Computed values

Calculations on CO/Ru(10-11) with optB88-vdW//rev-vdW-DF2 (remark: the same calculation in rev-vdW-DF2 missed its lab check) yield an adsorption energy (negative if bound) of -2.07 eV and a formation energy (against CH4(g), H2O(g) and H2(g)) of 0.57 eV.

Calculations on Cr(CO)6 adsorbate on a bare α-Al2O3(0001) slab (molecular adsorption, coverage 0.73 nm⁻²) with HSE06-D3//r2SCAN+rVV10 (remark: not checked against measurements) yield an adsorption energy (negative if bound) of -1.34 eV.

Calculations on NO/Rh(211) with RPBE//rev-vdW-DF2 (remark: the same calculation in rev-vdW-DF2 missed its lab check) yield an adsorption energy (negative if bound) of -2.38 eV and a formation energy (against NH3(g), H2O(g) and H2(g)) of 1.72 eV.

Calculations on GaMe3 adsorbed on α-cristobalite SiO2(101) with 4.9 F per nm² (molecular adsorption, coverage 0.61 nm⁻²) with ωB97M-V//r2SCAN+rVV10 (remark: not checked against measurements) yield an adsorption energy (negative if bound) of -0.46 eV.

Calculations on atomic Cl adsorbed on Mo(110) precovered with 10.7 O per nm² (1.12 nm² cell) with RPBE//rev-vdW-DF2 (remark: the same calculation in rev-vdW-DF2 missed its lab check on clean surfaces; the layer has a lower arrangement that the search missed) yield an adsorption energy (negative if bound) of -3.34 eV and a change in adsorption energy from the clean surface (positive if weaker) of 0.49 eV.

With rev-vdW-DF2, we obtain for SiF3N(CH3)2 on the Si-terminated PtSi(011) surface (axes b < a < c) (remark: this method missed its lab check) an adsorption energy (negative if bound) of -0.82 eV and a formation energy (against CH4(g), NH3(g), SiH4(g), HF(g) and H2(g)) of -3.39 eV.

Calculations on SiCl3CH3 adsorbed on the (110) facet of Mo3Si with Si as the terminating layer with RPBE//rev-vdW-DF2 (remark: the same calculation in rev-vdW-DF2 missed its lab check) yield an adsorption energy (negative if bound) of 0.32 eV and a formation energy (against CH4(g), SiH4(g), HCl(g) and H2(g)) of -1.64 eV.

Calculations on SiBr2 adsorbed on the Si-terminated (112) surface of tetragonal MoSi2 with RPBE//rev-vdW-DF2 (remark: the same calculation in rev-vdW-DF2 missed its lab check) yield an adsorption energy (negative if bound) of -1.41 eV and a formation energy (against HBr(g), SiH4(g) and H2(g)) of -1.55 eV.

Calculations on SiH2(NEt2)2 adsorbed on chlorinated monoclinic HfO2(-111), with 2.3 terminal Cl and 6.9 bridging Cl per nm² (molecular adsorption, coverage 0.57 nm⁻²) with RPBE-D3//r2SCAN+rVV10 (remark: not checked against measurements) yield an adsorption energy (negative if bound) of -0.66 eV.

With r2SCAN+rVV10//rev-vdW-DF2, we obtain for atomic Cl adsorbed on Co/Si-terminated CoSi2(110) (remark: the same calculation in rev-vdW-DF2 missed its lab check) an adsorption energy (negative if bound) of -3.52 eV and a formation energy (against HCl(g) and H2(g)) of -1.25 eV.

Calculations on SiMeCl3 adsorbed on bare Ge(100), with buckled dimers (p(2×2)) (molecular adsorption, coverage 0.78 nm⁻²) with HSE06-D3//r2SCAN+rVV10 (remark: the same calculation in r2SCAN+rVV10 missed its lab check; at best metastable, as a reacted form is lower in r2SCAN+rVV10) yield an adsorption energy (negative if bound) of -0.67 eV.

Calculations on CH3I on Mo/N-terminated β-Mo2N(001) with RPBE//rev-vdW-DF2 (remark: the same calculation in rev-vdW-DF2 missed its lab check) yield an adsorption energy (negative if bound) of -0.37 eV and a formation energy (against CH4(g), HI(g) and H2(g)) of 0.36 eV.

With ωB97M-V//r2SCAN+rVV10, we obtain for Hf(NMe2)4 adsorbed on bare bixbyite In2O3(111) (molecular adsorption, coverage 0.56 nm⁻²) (remark: not checked against measurements) an adsorption energy (negative if bound) of -3.50 eV.

With HSE06-D3//r2SCAN+rVV10, we obtain for Mo(NtBu)2(NMe2)2 adsorbed on hydroxylated monoclinic ZrO2(-111), with 4.5 bridging OH per nm² (molecular adsorption, coverage 0.56 nm⁻²) (remark: not checked against measurements; a bond of the surface opens) an adsorption energy (negative if bound) of -2.35 eV.

With vdW-DF2, we obtain for HfCl4 adsorbed on TiN(111), with a full layer of F in the places of the next N (coverage 1.08 per nm², intact) (remark: not checked against measurements; an idealized termination; at best metastable, as a reacted form is lower in r2SCAN+rVV10) an adsorption energy (negative if bound) of -0.41 eV.

Calculations on CO adsorbed on the hydroxylated bixbyite Y2O3 (111) surface (3.1 bridging OH nm⁻²) (molecular adsorption, coverage 0.52 nm⁻²) with RPBE-D3//r2SCAN+rVV10 (remark: not checked against measurements) yield an adsorption energy (negative if bound) of -0.30 eV.

With rev-vdW-DF2, we obtain for CH3CHCH2 adsorbed on Al/Ni-terminated NiAl(110) (remark: this method missed its lab check) an adsorption energy (negative if bound) of -0.42 eV and a formation energy (against CH4(g) and H2(g)) of 2.42 eV.

With r2SCAN+rVV10, we obtain for C2H2 on H-terminated Si0.5Ge0.5(100)-(2×1), with one H per dimer atom (molecular adsorption, coverage 0.82 nm⁻²) (remark: not checked against measurements; one random arrangement of the alloy; at best metastable, as a reacted form is lower in r2SCAN+rVV10) an adsorption energy (negative if bound) of -0.14 eV.

With r2SCAN+rVV10 in VASP, we obtain for Cl2 adsorbed on bare rutile TiO2(110) (coverage 0.87 per nm², intact) (remark: not checked against measurements; depends on the slab's thickness) an adsorption energy (negative if bound) of -0.58 eV.

With r2SCAN+rVV10//rev-vdW-DF2, we obtain for N2 adsorbed on Al-terminated γ-TiAl(110) (remark: the same calculation in rev-vdW-DF2 missed its lab check; the slab's lower magnetic state isn't used) an adsorption energy (negative if bound) of -1.24 eV and a formation energy (against NH3(g) and H2(g)) of 0.75 eV.

With rev-vdW-DF2, we obtain for NH3 adsorbed on bare Ag(111) (coverage 0.87 per nm², intact) (remark: the same calculation in r2SCAN+rVV10 missed its lab check) an adsorption energy (negative if bound) of -0.50 eV.

With rev-vdW-DF2, we obtain for C2H2(ads) on clean W(110) (molecular adsorption, coverage 0.88 nm⁻²) (remark: the same calculation in r2SCAN+rVV10 missed its lab check) an adsorption energy (negative if bound) of -4.53 eV.

Calculations on SiCl4 adsorbed on Si-terminated NbSi2(10-12) with rev-vdW-DF2 (remark: this method missed its lab check) yield an adsorption energy (negative if bound) of -0.41 eV and a formation energy (against HCl(g), SiH4(g) and H2(g)) of -3.56 eV.

With optB88-vdW//rev-vdW-DF2, we obtain for Al(CH3CH(CH2)CH3)2(N(CH3)2) adsorbed on Al/Sc-terminated Al3Sc(111) (remark: the same calculation in rev-vdW-DF2 missed its lab check) an adsorption energy (negative if bound) of -2.12 eV and a formation energy (against Al(s), CH4(g), NH3(g) and H2(g)) of 4.34 eV.

With HSE06-D3//r2SCAN+rVV10, we obtain for benzene adsorbed on amorphous Si3N4 with 4.3 NH2 and 4.3 NH per nm² (molecular adsorption, coverage 0.86 nm⁻²) (remark: not checked against measurements; one small patch, and a learned potential made the glass; the surface is metastable, as it has a lower form) an adsorption energy (negative if bound) of -0.63 eV.

Calculations on iPrOH adsorbed on hydroxylated hexagonal La2O3(0001), with 10.0 OH per nm² (molecular adsorption, coverage 0.83 nm⁻²) with ωB97M-V//r2SCAN+rVV10 (remark: not checked against measurements; one of several forms of this termination; the surface is metastable, as it has a lower form) yield an adsorption energy (negative if bound) of -1.12 eV.

With r2SCAN+rVV10//rev-vdW-DF2, we obtain for RuO4(ads) on RuAl(100) (Al-term., 2.8 CH3CH(CH2)CH3/nm² preadsorbed) (A = 1.07 nm²) (remark: the same calculation in rev-vdW-DF2 missed its lab check on clean surfaces; the surface itself rearranges; the layer rearranges into a higher form than its reference, and a lower one may exist) an adsorption energy (negative if bound) of -7.93 eV and a change in adsorption energy from the clean surface (positive if weaker) of 0.35 eV.

With RPBE//rev-vdW-DF2, we obtain for C2H2 on the Ru/Si-terminated CsCl-type RuSi(110) surface (remark: the same calculation in rev-vdW-DF2 missed its lab check) an adsorption energy (negative if bound) of -1.11 eV and a formation energy (against CH4(g) and H2(g)) of 3.42 eV.

Calculations on W(NtBu)2(NMe2)2 adsorbed on a free monolayer of h-BN (molecular adsorption, coverage 0.74 nm⁻²) with r2SCAN+rVV10 (remark: not checked against measurements) yield an adsorption energy (negative if bound) of -0.78 eV.

Calculations on NF3 adsorbed on 4H-SiC(0001), with one H on each top Si atom (coverage 1.02 per nm², intact) with HSE06-D3//r2SCAN+rVV10 (remark: not checked against measurements) yield an adsorption energy (negative if bound) of -0.11 eV.

With HSE06-D3//r2SCAN+rVV10, we obtain for NH3 on the 2×1 reconstructed Si(100) surface terminated by one H per dimer atom (molecular adsorption, coverage 0.85 nm⁻²) (remark: not checked against measurements) an adsorption energy (negative if bound) of -0.27 eV.

Calculations on Zr(N(CH3)2)4 adsorbed on Si-terminated ZrSi2(021) (axes c < a < b) with rev-vdW-DF2 (remark: this method missed its lab check) yield an adsorption energy (negative if bound) of -2.28 eV and a formation energy (against Zr(s), CH4(g), NH3(g) and H2(g)) of 3.59 eV.